Simulation summary

Formula & Space group & Case & Theory & Remark & Result \\
\hline
amorphous SiO$_2$ with 4.1×10¹⁴ OH/cm² & - & reaction [C4H7O2]* + Ru(tmm)(CO)3 → [C4H7O2]Ru(tmm)(CO)2* + CO (Ru(tmm)(CO)3 = tricarbonyl(trimethylenemethane)ruthenium) at a full inhibitor layer of butanoic acid (bound by nPrCOOH + OH* → C4H7O2* + H2O; 3.4 per nm²), in-plane cell area 1.45 nm² & HSE06-D3(BJ)//r2SCAN+rVV10 & not checked against measurements; an unconfirmed saddle; one patch of a glass that a learned potential made; the slab has a lower form & TS energy relative to separated reactants 1.32 eV; surface reaction barrier starting from the adsorbed state 2.01 eV \\
RuAl & Pm$\bar{3}$m, #221 & Au diffusing by the vacancy mechanism, substituting for Ru, as a complex with a vacant Ru site & r2SCAN & - & Bader atomic charge of gold in the transition-state configuration -1.73 e; magnetic moment of Au at the transition state 0.0 Bohr magnetons; transition-state relaxation volume 5.6 Å³; nearest gold-aluminum distance at the transition state 2.66 angstrom; nearest gold-ruthenium distance at the transition state 2.89 angstrom \\
OH-terminated m-HfO$_2$($\bar{1}$11) (terminal OH: 2.3 nm⁻², bridging OH: 2.3 nm⁻²) & - & surface Hf atom (bonded to 6 O, and to O of the adsorbate; 1.6 Å below the adsorbate-free surface's top heavy atom) beside intact adsorbed (3-aminopropyl)triethoxysilane, surface coverage 0.76 nm⁻² & r2SCAN on r2SCAN+rVV10 geometries & partly dissociated, with a bond stretched by over 18%; a bond of the surface opens & Bader effective charge of hafnium in the ground state 2.67 e; Bader charge of Hf with the core hole (hole charge included) 2.81 e \\
rutile TiO$_2$ & - & Pt interstitial & r2SCAN with HSE06 band edges & a lower state may be missing & zero-phonon energy for hole capture at a centre of charge +2 2.10 eV; relaxation energy E$_{rel}$ (hole capture, initial charge +2) 1.14 eV; average phonon energy for hole capture in charge state +2 56 meV; Huang–Rhys factor S (lower bound, hole capture, q = +2) 20.2; classical barrier for nonradiative hole capture in charge state +2 0.20 eV; 300 K emission peak width (FWHM) for capture of a VBM hole by the +2 charge state 0.67 eV \\
HBr attack on an InCl$_2$(H$_2$O)-SbH$_2$ cluster representing InSb with In–Sb bond rupture in aqueous medium & - & pathway with the new ligand coordinating to the metal first, 3 additional explicit waters, preformed etchant complex at 1 mol/L & PBE0-D3(BJ)/SMD//B3LYP-D4 & this method missed its lab check; includes the metal's uptake of water; the metal may hold too few waters & G$_{rel}$ of the product complex (25 °C, reference: infinitely separated reactants) 27.0 kJ mol⁻¹ \\
clean (100) surface of Si$_{0.5}$Ge$_{0.5}$ with p(2×2) ordering of buckled dimers & - & reaction SiCl4 → SiCl3* + Cl*, in-plane cell area 1.22 nm² & rev-vdW-DF2//r2SCAN+rVV10 & r2SCAN+rVV10 missed its lab check on barriers; a lower path may exist; one random arrangement of the alloy; the saddle covers only part of the step & surface reaction barrier starting from the adsorbed state 0.41 eV; TS energy relative to separated reactants -0.01 eV \\
a-InGaZnO$_4$ (cooling rate 270 K/ps) & - & O atom (bonded to 3 In and 1 Zn; 2.96 Å from the defect) at an O vacancy holding one H (charge +1; as H on metal; the missing O was bonded to 1 In and 3 Zn; nearest metals Zn at 1.9 Å, Zn at 2.3 Å, In at 2.6 Å, Zn at 2.9 Å and Ga at 3.2 Å) & r2SCAN & not checked against measurements; a learned potential made the glass; includes a lasting rearrangement of the glass; without the cell's charged background, about 0.2 eV higher per unit of positive charge; with the core hole its sign may differ & initial-state O 1s core-level shift (CLS) from the mean O binding energy in the defect-free film -0.11 eV; initial-state O 1s core-level binding energy shift relative to the same atom in the defect-free structure 0.06 eV \\
clean monoclinic ZrO$_2$($\bar{1}$11) slab & - & O atom (bonded to C, and to Zr of the surface; O-C 1.17 Å, O-surface Zr 2.44 Å; one of 2 alike) of intact adsorbed Mo(CO)6, surface coverage 0.75 nm⁻² & r2SCAN ΔSCF on r2SCAN+rVV10 geometries & its lab check passed, but had no case like this & O 1s XPS binding energy referred to the vacuum level of the surface before adsorption and calibrated to a single measured peak 537.97 eV; oxygen 1s core-electron binding energy shift (ΔCEBE) from the same level in the substrate 2.82 eV; initial-state contribution to the substrate-referenced oxygen 1s binding-energy shift 2.15 eV; relaxation contribution to the O 1s chemical shift with respect to the substrate peak 0.67 eV \\